DFT results

compound  space group  system  method  remark  result  experimental value
CaGeSb2  P4/mmm  -  PBEsol  -  volume per atom 24.3 Å3/atom  -
Li2SrSiS4  I-42m  -  r2SCAN  -  calculated band-gap energy 3.19 eV  band gap = 3.94 eV (tetragonal)
SrBr2O4  Fddd  gap: HSE06, wavelength: 589, thickness: 500  r2SCAN with independent particles and HSE06's gap  -  high-frequency dielectric constant ε∞ in the independent-particle approximation 3.67  -
LaTiTaO6  P212121  -  r2SCAN  -  density 6.78 g/cm3; ΔE vs. competing phases -17 meV/atom; E_coh per atom 7.21 eV/atom  -
CdZnP2S6  C2  -  r2SCAN+rVV10  -  conduction-band density of states effective mass 0.366 m_0; electron effective mass in the lightest direction 0.251 m_0; electron effective mass in the heaviest direction 0.831 m_0; smallest vertical energy difference between the electron band and the next band near the CB edge 1.36 eV; hole density-of-states effective mass 2.215 m_0; smallest principal effective mass of holes 0.679 m_0  -
SrGaGe  P-6m2  -  r2SCAN  -  solar absorptance of a flat surface 54 %; Q_LSP (−ε′/ε″) at 800 nm 0.00; power reflection coefficient at 800 nm 40 %; visible light transmittance of a film 10 nm thick 35 %; difference in reflectivity between polarization directions at a wavelength of 800 nm 12 points  -
GdCo4B4  P42/nmc  -  r2SCAN  -  volume per atom 9.7 Å3/atom  -
Ce3B2N4  Immm  -  r2SCAN  the magnetic order is undecided  site magnetic moment (max.) 0.74 μB; absolute value of the spin polarization at EF 0.0 %  -
K2SnI4  C2/m  -  r2SCAN  -  net magnetization 0.00 μB/atom  -
Rh4InAs3  Imm2  -  anisotropic Eliashberg theory in r2SCAN  -  superconducting transition temperature from anisotropic Eliashberg theory with the r2SCAN functional 0.0 K  -
CaCo2Si2  I4/mmm  wavelength: 633, thickness: 10  PBEsol, for the best-conducting or the mean polarisation  -  lowest plasmon energy ħω_p (highest-conductivity or averaged polarization) 16.13 eV  -
Th3SiN  Cmcm  -  r2SCAN  -  net magnetization 0.00 μB/atom  -
Ge7Sb2Se10  R-3m  -  r2SCAN+rVV10  -  volume per atom 24.6 Å3/atom  -
Hg2Mo2O7  P-1  -  r2SCAN with independent particles and HSE06's gap  -  high-frequency dielectric constant ε∞ in the independent-particle approximation 5.27; Abbe coefficient 11.9; variation of the optical absorption onset with polarisation 0.23 eV; absorption coefficient at 589 nm 0.00 per μm  -
Y2CBr2  P-3m1  -  derived from HSE06+D3 and from r2SCAN's bands fitted to HSE06's (with spin-orbit coupling)  -  calculated SOC-corrected band gap 1.46 eV  -
BaSrNCl  P21/m  -  r2SCAN+rVV10  without LO-TO splitting  highest Γ-point phonon frequency 393 cm⁻¹  -
La3MnAlS7  P63  -  r2SCAN  -  E_form -2.07 eV/atom  -
Sr2PdO3  Immm  -  r2SCAN  -  density 6.05 g/cm3; ΔE vs. competing phases -39 meV/atom; E_coh per atom 4.98 eV/atom  density = 6.06 g/cm³ (X-ray density, X-ray powder diffraction)
BeSi2O5  P2/c  -  r2SCAN  -  density 2.60 g/cm3; E_coh per atom 6.40 eV/atom  -
Na3BeF5  P4/nmm  -  r2SCAN, of the electrons alone, at long wavelengths  -  n 1.331; refractive index anisotropy (Δn) 0.002  -
CaHfMoH6  F-43m  -  r2SCAN  -  net magnetization 0.00 μB/atom  -
LiMgHgCd  F-43m  -  r2SCAN  -  hyperbolic window width ΔE 0.00 eV; CIE 1976 a,b chroma 8; lightness index L* 88; a* value -6; b* color value (+ yellow, − blue) -5; minimum plasma frequency over polarization directions 7.23 eV  -
Li2CdSiO4  I-42m  temperature: 300  Boltzmann equation in PET-MAD, on a structure that the potential relaxed and DFT didn't  -  average lattice thermal conductivity at room temperature from the Boltzmann transport equation with a machine-learned potential 8.72 W/(m·K); BTE-calculated κ_latt in the direction of easiest heat flow at room temperature (ML interatomic potential) 10.54 W/(m·K); lowest principal lattice thermal conductivity (LTC) at room temperature from a phonon BTE calculation with a machine learning potential (MLP) 5.10 W/(m·K); anisotropy factor κ_lat(max)/κ_lat(min) at room temperature from the BTE with MLIP force constants 2.07; orientation-averaged phonon thermal conductivity at room temperature excluding phonon-isotope scattering (BTE with MLIP force constants) 8.96 W/(m·K); mean relative phonon linewidth at room temperature (BTE, machine-learning potential) 1.8 %  -
BaPb2F6  Immm  -  HSE06  without LO-TO splitting  highest Γ-point phonon frequency 311 cm⁻¹  -